crystal & space group & theory & remark & excess enthalpy over a mechanical mixture of Pmm2 WMo$_2$ReSe$_8$ and Pmm2 WHf$_2$ReSe$_8$ [meV atom⁻¹] \\
\hline
orthorhombic WHfMoReSe$_8$ & Pmm2 & DFT (PBE) & doubtful: it includes the strain energy of another functional's geometry & 42.52 \\